First-principles data

With DFT (PBEsol), we obtain for S_{As} in löllingite (iron diarsenide) (1 of 16 replaced) a total magnetic moment per cell of 0.972 μB and a largest local magnetic moment (spin contribution) of 0.406 μB.